First-principles data

- amorphous indium zinc oxide with an atomic In:Zn ratio of 1:2, In atom (bonded to 6 O and 1 H; to 6 O without the defect; 1.96 Å from the defect) at interstitial H (charge -1; as H on metal; nearest metals Zn at 1.7 Å, Zn at 2.0 Å, In at 2.0 Å, In at 2.8 Å and Zn at 3.3 Å): r²SCAN (remark: not checked against measurements; a learned potential made the glass; it may ionize in a larger cell; usually not the lowest form at this charge; without the cell's charged background, about 0.2 eV higher per unit of positive charge; with the core hole its sign may differ) In 1s binding energy shift without final-state effects, relative to the In average in the defect-free film -0.20 eV, initial-state contribution to the In 1s binding energy shift, referenced to the same atom with no defect present 0.10 eV
- polar orthorhombic (Pca21) HfO2 with Y on 12.5% of the cation sites and Mo on 6.25% of the cation sites, stress-free, one quasi-random Hf26Y4Mo2O64 cell, single domain, axis 1 the long one and 3 along the polarization as counted from fluorite: HSE06 (remark: not checked against measurements) d33 -2.6 pm/V, d31 -9.1 pm/V, d32 -1.2 pm/V, d15 -6.9 pm/V, d24 5.5 pm/V, thin-film piezoelectric coefficient d33,f along c, substrate-clamped -4.65 pm/V
- hexagonal Ti2AlC (P6_3/mmc), scandium diffusing by the vacancy mechanism, substitutional on the Al site, paired with V_Al: PBEsol on r2SCAN geometries (remark: not checked against measurements; a structure wasn't relaxed in its final electronic state; activation energies built on it missed their lab check) barrier to migration parallel to the (001) plane 0.99 eV, highest transition-state energy among the impurity hops, referenced to the ground-state impurity–vacancy complex 0.70 eV
- the reaction CH3CH2OH* → CH2CH2OH* + H* on Ru(0001) precovered with 2.5 acac per nm², 1.59 nm² cell, acac: acetylacetonate: rev-vdW-DF2 (remark: not checked against measurements) reaction energy relative to isolated adsorbed species, without coadsorbate interactions 0.27 eV
- the reaction SiH3N(CH3)2* → SiH2N(CH3)2* + H* on Si-terminated CoSi2(111) precovered with 1.3 iPr-amd per nm², 1.49 nm² cell, iPr-amd: N,N'-diisopropylacetamidinate: harmonic transition-state theory on r2SCAN+rVV10//rev-vdW-DF2 (remark: the same calculation in rev-vdW-DF2 missed its lab check on clean surfaces' barriers; it may split as it lands; may be too fast, as any rise to the separated fragments isn't counted) log10 k_fwd (s⁻¹) at 200 °C 8.4, log10 k_fwd (s⁻¹) at 300 °C 9.1, log10 k_fwd (s⁻¹) at 400 °C 9.6
- product-side complex on the gas-phase ligand-exchange pathway from GeCl3CH2CH3 + Zn(C2H5)2 to GeCl2(CH2CH3)2 + Zn(C2H5)Cl, S = 0: r2SCAN-D4//ωB97X-D3(BJ) (remark: not checked against measurements) H(298 K) − ΣH(free reactants, 298 K) -131.7 kJ mol⁻¹
- amorphous ZnSnO3, reaction Zn-O + H2O → Zn-OH + H-O of one molecule with one Zn-O bond, at one 1.98 Å bond picked for a low product, with the attacked Zn bonded to 5 O, and the leaving O to 2 Zn and 2 Sn at angles of 94°, 102° and 108° to the bond: rev-vdW-DF2 on r2SCAN+rVV10 geometries (remark: barely checked against measurements; a learned potential made the glass; other bonds change too; probably about 0.2 eV too low, to judge by coupled cluster on molecules; the search is unsure in glasses with a metal; includes the molecule's move from another atom, where it may react more easily; the attacked bond doesn't fully break) activation energy relative to the molecule's lowest-energy state next to the bond 1.49 eV
- cubic W (Im-3m), step running along the [010] direction on the (100) facet, non-reconstructed (301) vicinal slab, 1 ML step height, 4.7 Å terrace width: r2SCAN+rVV10 on rescaled PBEsol geometries (remark: such dipoles came out smaller than the few measured ones) step dipole moment per repeat unit (positive when it reduces the work function) 0.007 D
- ordered Hf0.5Zr0.5O2 (Pc), aluminum-yttrium pair (Al_{Hf}–Y_{Zr}), polar orthorhombic phase, Hf and Zr in alternate (001) planes, charge -1, spin 1/2, about C1 symmetry, nucleus: Al with 6 O at 1.91 to 2.02 Å, part of the defect, 1.93 Å from the atom with the most spin: r2SCAN on HSE06 geometries (remark: this charge is never the stable one; the isotropic part lacks core polarization) ²⁷Al isotropic hyperfine coupling constant -25.2 MHz, ²⁷Al dipolar hyperfine coupling b (A_∥ = a_iso + 2b) 0.81 MHz
- CO adsorbed on a Si-terminated ZrSi2(021) slab (axes c < a < b): rev-vdW-DF2 ΔZPE of adsorption 0.06 eV, Bader net charge Q_ads -0.35 e, work function change upon adsorption at one adsorbate per 0.92 nm² 0.13 eV, highest unscaled harmonic adsorbate frequency ω_max 1959 cm^-1
- reaction of H2O with Cd(OH)(SH)(H2O)2 in water to give H2S and Cd(OH)2(H2O)2, undissociated species, c = 1 mol/L, pure H2O as implicit solvent only: ωB97M-V/SMD//B3LYP-D4 (remark: checked against only a few measurements) ΔG of reaction (25 °C) 68.5 kJ mol⁻¹, electronic energy difference ΔE_el (products minus reactants) 89.6 kJ mol⁻¹
- reaction Ti(OH)3-OTi(OH)3 + HO2⁻ (aq, Ti-O cleavage, anion O-O bond kept, TiO2 cluster model), 3 additional explicit water molecules, 1 M etchant, pathway in which the metal first binds the incoming group: ωB97M-V/C-PCM//B3LYP-D4 (remark: this method missed its lab check; includes the metal's uptake of water; the metal may hold too few waters; forms with a further bridge, which can be much lower, were left out) ΔG_TS4 relative to the sum of the isolated reactants (Ti-O scission, T = 25 °C) -51.9 kJ mol⁻¹
- single Co atom adsorbed on the Ti(0001) surface at a biaxial tensile strain of 1.5%: PBEsol (remark: functionals disagree on its spin) d_TS(ad–Ti), shortest, lowest-barrier hop 2.19 Å, perpendicular height at the transition state for the most favourable hop, referenced to the clean surface's highest atom 1.53 Å, unsigned Hirshfeld spin moment of the adatom in the transition state for the easiest hop 0.02 μB
- reaction of H3PO4 with SiF3–OSiH3 (model compound for SiO2) that cleaves the Si–O linkage in aqueous solution, 1 extra explicit H2O, 1 M etchant, associative mechanism: DLPNO-CCSD(T)/CBS//B3LYP-D4 plus ωB97M-V/SMD solvation (remark: this method missed its lab check; in ωB97M-V/SMD it lies below a neighboring minimum, so is no barrier from that side) ΔG_TS1 relative to the sum of the isolated reactants (Si–O bond making, T = 25 °C) 31.3 kJ mol⁻¹, Gibbs free energy of TS3 (H transfer) relative to the separated reactants at 25 °C 45.6 kJ mol⁻¹
- elementary step Ti(CH3)Cl3* ⟶ TiCl3* + CH3* on Al3Ti(110) (Al termination) precovered with 5.7 C2H5/nm², simulation cell of 1.4 nm² in the surface plane: harmonic transition-state theory on optB88-vdW//rev-vdW-DF2 (remark: the same calculation in rev-vdW-DF2 missed its lab check on clean surfaces' barriers; the program warned about an electronic state; the layer rearranges into a higher form than its reference, and a lower one may exist; a lower path may have been missed; only an estimate, as no saddle converged; may be too fast, as any rise to the separated fragments isn't counted) log₁₀ of the reaction probability per gas-surface collision at 300 °C, without blocking by the layer -17.3
- HfO2, tetragonal, S.G. P42/nmc, cation sites 6.25% Al and 3.12% W, stress-free, Hf29Al2WO64 SQS supercell, one configuration: r2SCAN+rVV10 (remark: the tetragonal cell is distorted, and is tetragonal only on average) CN_eff(Al) 4.0, average bond length of Al 1.795 Å, CN_eff(Hf) 6.4, average bond length of Hf 2.121 Å, CN_eff(W) 5.5, average bond length of W 1.926 Å
- amorphous In-Ga-Zn-O (In:Ga:Zn = 1:3:2), Ga atom (bonded to 5 O at 1.87 to 2.01 Å), quenched sample no. 6, free of defects: HSE06 on r2SCAN geometries (remark: such values missed their lab check; a learned potential made the glass) nuclear quadrupole coupling constant C_Q of ⁷¹Ga 9.5 MHz
- hydrolytic cleavage of the hafnium–oxygen bond of the HfO2 model compound Hf(OH)3-OHf(OH)3 by H3O⁺ in aqueous acid, extra explicit H2O: 2, etchant: 1 mol/L, reaction type: hydrolysis: ωB97M-V/SMD//B3LYP-D4 (remark: this method missed its lab check; the metal has fewer neighbors than in many solids, so may react far more easily than its film; the metal may hold too few waters; ωB97M-V's barriers on metals are below measured ones; forms with a further bridge, which can be much lower, were left out) gas-phase electronic contribution to the activation free energy at 25 °C 63.5 kJ mol⁻¹, continuum solvation contribution to ΔG‡ at 25 °C -5.4 kJ mol⁻¹, zero-point component ΔE_ZPE of the Gibbs activation energy at 25 °C -3.0 kJ mol⁻¹, thermal enthalpy part of the Gibbs energy barrier at 25 °C -0.8 kJ mol⁻¹, -TΔS term in the Gibbs free energy barrier at 25 °C 0.4 kJ mol⁻¹
- Ga-on-Hf substitutional defect near the amorphous HfO2/amorphous InGaZnO4 heterointerface, 6-coordinated site (all O) in amorphous HfO2, 1.7 Å away from interface 2: TASK (remark: one site in one model; involves a charge at which the stack's own anions bond to each other; the same calculation in HSE06 missed its lab check) U_eff (q = 0) -0.30 eV
- Si(100)-2×1 fully covered by Cl-Si-Si-Cl dimers, one impact of a neutral 25 eV He atom, incident along the surface normal, aim point 0.1 Å from the topmost Si, trajectory 0.75 Å from Cl (1.9 Å above the top) and 0.10 Å from a top Si, T = 0 K: RPBE on r2SCAN geometries (remark: not checked against measurements; one trajectory, not a mean) post-impact energy of the relaxed slab and all species leaving it, kinetic energy excluded, with respect to the original slab and the isolated projectile 3.62 eV
- amorphous SiO2 with 4.1 OH/nm², band of the symmetric C-H stretch of CH3 bonded to Si (2 modes per cell) at the reacting site after the step O-H* + SiMe3(NEt2) → O-SiMe2(NEt2)* + CH4, lateral cell size 1.5 nm²: PBEsol (remark: one small patch, and a learned potential made the glass; the product may have lower forms) mean length of the bonds involved in the stretch 1.103 Å
- LuAlSi (Cmcm), (001) top surface, current along [100], single crystal with fully diffuse surfaces: r2SCAN + a Boltzmann size-effect model (remark: not checked against measurements; its bulk resistivity comes from a calculation that missed its lab check) resistivity at 295 K for a film thickness of 5 nm 20.3 μΩ cm, resistivity at 295 K for a film thickness of 10 nm 15.7 μΩ cm, resistivity at 295 K for a film thickness of 20 nm 13.1 μΩ cm
- Ti-N bond rupture in aqueous solution for the cluster TiF3-NH2 (model of the oxidized Ti nitride surface) attacked by HO2⁻ with its O-O bond left intact, 3 additional explicit water molecules, 1 M etchant, pathway in which the metal first binds the incoming group: ωB97M-V/SMD//B3LYP-D4 (remark: this method missed its lab check; the metal has fewer neighbors than in many solids, so may react far more easily than its film; the metal may hold too few waters; ωB97M-V's barriers on metals are below measured ones) gas-phase electronic contribution to the activation free energy at 25 °C 21.1 kJ mol⁻¹, continuum solvation contribution to ΔG‡ at 25 °C 21.0 kJ mol⁻¹, zero-point component ΔE_ZPE of the Gibbs activation energy at 25 °C -4.6 kJ mol⁻¹, thermal enthalpy part of the Gibbs energy barrier at 25 °C -0.9 kJ mol⁻¹, -TΔS term in the Gibbs free energy barrier at 25 °C 1.8 kJ mol⁻¹
- H3PO4-mediated Si–N bond cleavage in the SiF3-N(SiH3)2 cluster model of SiN_x in water, 1 extra explicit H2O, 1 M etchant, associative mechanism: r2SCAN-D4/SMD//B3LYP-D4 (remark: this method missed its lab check; the change with temperature is unreliable; ωB97M-V's Si-N barriers are far below those from measured etch rates) log10 of the Eyring rate constant per bond (s⁻¹) at 80 °C and 1 M etchant 6.4, log10 of the Eyring rate constant per bond (s⁻¹) at 160 °C and 1 M etchant 5.6